- CH₂N adsorbate on Ru(101̄5): rev-vdW-DF2 shortest bond from adsorbate C to surface Ru 2.19 Å, shortest bond from adsorbate N to surface Ru 2.02 Å, longest C-H bond length within the adsorbate 1.15 Å, C-N bond length within the adsorbate 1.43 Å